Simulation summary

With r²SCAN+rVV10, we obtain for rhombohedral AlSn4Sb5 [R3m, rhombohedral] a mean Bader basin volume (Al) of 10.3 Å³, a mean Bader basin volume (Sn) of 35.6 Å³ and a mean Bader basin volume (Sb) of 43.1 Å³.
Calculations on cubic TiCoOsAl [F-43m, cubic] with DFT-r2SCAN yield a mean Bader basin volume (Ti) of 8.6 Å³, a mean Bader basin volume (Co) of 14.3 Å³, a mean Bader basin volume (Os) of 24.6 Å³ and a mean Bader basin volume (Al) of 5.1 Å³.
With r²SCAN+rVV10, we obtain for C12H23PSe [P-1] a mean Bader basin volume (C) of 8.7 Å³, a mean Bader basin volume (H) of 6.7 Å³, a mean Bader basin volume (P) of 8.9 Å³ and a mean Bader basin volume (Se) of 37.6 Å³.
Calculations on rhombohedral K2SrBe2Cl8 [R-3m, rhombohedral] with DFT-r2SCAN yield a mean Bader basin volume (K) of 21.1 Å³, a mean Bader basin volume (Sr) of 20.9 Å³, a mean Bader basin volume (Be) of 1.8 Å³ and a mean Bader basin volume (Cl) of 31.5 Å³.
Calculations on C10H8Br2HgN2S2 [C2/c] with r²SCAN+rVV10 yield a mean Bader basin volume (N) of 14.2 Å³, a mean Bader basin volume (H) of 6.6 Å³, a mean Bader basin volume (Hg) of 23.0 Å³, a mean Bader basin volume (C) of 10.2 Å³, a mean Bader basin volume (S) of 23.8 Å³ and a mean Bader basin volume (Br) of 41.0 Å³.
With DFT-r2SCAN, we obtain for orthorhombic Sr3Ir3Zn [Cmcm, orthorhombic] a mean Bader basin volume (Sr) of 19.7 Å³, a mean Bader basin volume (Ir) of 30.0 Å³ and a mean Bader basin volume (Zn) of 19.2 Å³.
With DFT-r2SCAN, we obtain for Y12Ni6Ga [Im-3] a mean Bader basin volume (Y) of 20.1 Å³, a mean Bader basin volume (Ni) of 25.7 Å³ and a mean Bader basin volume (Ga) of 43.1 Å³.
With DFT-r2SCAN, we obtain for triclinic Hf3ZrO8 [P1, triclinic] a mean Bader basin volume (Hf) of 9.8 Å³, a mean Bader basin volume (Zr) of 9.9 Å³ and a mean Bader basin volume (O) of 11.9 Å³.
With DFT-r2SCAN, we obtain for tetragonal YbCr2Si2 [I4/mmm, tetragonal] a mean Bader basin volume (Yb) of 15.4 Å³, a mean Bader basin volume (Cr) of 13.6 Å³ and a mean Bader basin volume (Si) of 21.1 Å³.
Calculations on cubic Tl2Pd2O7 [Fd-3m, cubic] with DFT-r2SCAN yield a mean Bader basin volume (Tl) of 15.1 Å³, a mean Bader basin volume (Pd) of 11.1 Å³ and a mean Bader basin volume (O) of 11.1 Å³.
Calculations on rhombohedral La12RhIr6 [R-3, rhombohedral] with DFT-r2SCAN yield a mean Bader basin volume (La) of 26.6 Å³, a mean Bader basin volume (Rh) of 33.8 Å³ and a mean Bader basin volume (Ir) of 37.9 Å³.
Calculations on Cu2CoGa [P4/mmm] with DFT-r2SCAN yield a mean Bader basin volume (Cu) of 11.8 Å³, a mean Bader basin volume (Co) of 11.8 Å³ and a mean Bader basin volume (Ga) of 12.6 Å³.
With r²SCAN+U+rVV10, we obtain for monoclinic RbNaMnI4 [P2_1/m, monoclinic] a mean Bader basin volume (Rb) of 30.5 Å³, a mean Bader basin volume (Na) of 11.3 Å³, a mean Bader basin volume (Mn) of 15.8 Å³ and a mean Bader basin volume (I) of 55.4 Å³.
Calculations on InCrTeO6 [P-31c] with r²SCAN+U yield a mean Bader basin volume (In) of 11.8 Å³, a mean Bader basin volume (Cr) of 7.6 Å³, a mean Bader basin volume (Te) of 8.4 Å³ and a mean Bader basin volume (O) of 12.5 Å³.
Calculations on orthorhombic Tl2AgCuCl5 [Cmc2_1, orthorhombic] with r²SCAN+U+rVV10 yield a mean Bader basin volume (Tl) of 27.3 Å³, a mean Bader basin volume (Ag) of 18.6 Å³, a mean Bader basin volume (Cu) of 13.3 Å³ and a mean Bader basin volume (Cl) of 26.9 Å³.
Calculations on rhombohedral Cs4SrCl6 [R-3c, rhombohedral] with r²SCAN+rVV10 yield a mean Bader basin volume (Cs) of 38.4 Å³, a mean Bader basin volume (Sr) of 18.1 Å³ and a mean Bader basin volume (Cl) of 36.5 Å³.
Calculations on triclinic Ta2RuTe4 [P-1, triclinic] with r²SCAN+rVV10 yield a mean Bader basin volume (Ru) of 17.1 Å³, a mean Bader basin volume (Ta) of 15.0 Å³ and a mean Bader basin volume (Te) of 34.2 Å³.
Calculations on monoclinic Ti3CO3 [P2_1/m, monoclinic] with DFT-r2SCAN yield a mean Bader basin volume (Ti) of 7.7 Å³, a mean Bader basin volume (C) of 12.0 Å³ and a mean Bader basin volume (O) of 13.1 Å³.
With r²SCAN+rVV10, we obtain for tetragonal K5IBr4 [I4/mmm, tetragonal] a mean Bader basin volume (K) of 22.2 Å³, a mean Bader basin volume (I) of 57.2 Å³ and a mean Bader basin volume (Br) of 49.5 Å³.
Calculations on tetragonal Ti3Fe4Al [P4/mmm, tetragonal] with DFT-r2SCAN yield a mean Bader basin volume (Ti) of 9.2 Å³, a mean Bader basin volume (Fe) of 16.2 Å³ and a mean Bader basin volume (Al) of 6.3 Å³.
With DFT-r2SCAN, we obtain for orthorhombic MnAg5Au6 [Immm, orthorhombic] a mean Bader basin volume (Mn) of 11.4 Å³, a mean Bader basin volume (Ag) of 15.9 Å³ and a mean Bader basin volume (Au) of 19.3 Å³.
With DFT-r2SCAN, we obtain for orthorhombic Mg2Zn5Ga4 [Immm, orthorhombic] a mean Bader basin volume (Mg) of 8.0 Å³, a mean Bader basin volume (Zn) of 19.0 Å³ and a mean Bader basin volume (Ga) of 20.6 Å³.
With DFT-r2SCAN, we obtain for La3Pt4Ge6 [P21/m] a mean Bader basin volume (La) of 21.2 Å³, a mean Bader basin volume (Pt) of 23.4 Å³ and a mean Bader basin volume (Ge) of 17.8 Å³.
With r²SCAN+rVV10, we obtain for Pb2Sb2S5 [Pnma] a mean Bader basin volume (Pb) of 24.2 Å³, a mean Bader basin volume (Sb) of 21.9 Å³ and a mean Bader basin volume (S) of 26.8 Å³.
Calculations on monoclinic KBS4O14 [Cc, monoclinic] with DFT-r2SCAN yield a mean Bader basin volume (K) of 20.4 Å³, a mean Bader basin volume (B) of 1.2 Å³, a mean Bader basin volume (S) of 3.9 Å³ and a mean Bader basin volume (O) of 17.1 Å³.
With r²SCAN+rVV10, we obtain for C22H24N2NiO8 [P-1] a mean Bader basin volume (N) of 12.4 Å³, a mean Bader basin volume (H) of 4.4 Å³, a mean Bader basin volume (Ni) of 8.8 Å³, a mean Bader basin volume (C) of 10.1 Å³ and a mean Bader basin volume (O) of 15.9 Å³.
Calculations on orthorhombic SrCaPtAg [Amm2, orthorhombic] with DFT-r2SCAN yield a mean Bader basin volume (Sr) of 20.3 Å³, a mean Bader basin volume (Ca) of 15.5 Å³, a mean Bader basin volume (Pt) of 37.5 Å³ and a mean Bader basin volume (Ag) of 32.6 Å³.
Calculations on monoclinic C12H18O2S [C2, monoclinic] with r²SCAN+rVV10 yield a mean Bader basin volume (C) of 9.8 Å³, a mean Bader basin volume (H) of 6.5 Å³, a mean Bader basin volume (O) of 17.1 Å³ and a mean Bader basin volume (S) of 17.4 Å³.
With DFT-r2SCAN, we obtain for TiVIr2 [P4/mmm] a mean Bader basin volume (Ti) of 8.7 Å³, a mean Bader basin volume (V) of 9.5 Å³ and a mean Bader basin volume (Ir) of 19.6 Å³.
Calculations on C5H7N11O6 [P-1] with r²SCAN+rVV10 yield a mean Bader basin volume (C) of 7.5 Å³, a mean Bader basin volume (H) of 3.1 Å³, a mean Bader basin volume (O) of 15.3 Å³ and a mean Bader basin volume (N) of 11.2 Å³.
With DFT-r2SCAN, we obtain for La5Co2In [Immm] a mean Bader basin volume (La) of 27.3 Å³, a mean Bader basin volume (Co) of 24.4 Å³ and a mean Bader basin volume (In) of 40.8 Å³.
With DFT-r2SCAN, we obtain for Ca3MgRh8 [R3m] a mean Bader basin volume (Ca) of 12.4 Å³, a mean Bader basin volume (Mg) of 6.4 Å³ and a mean Bader basin volume (Rh) of 20.3 Å³.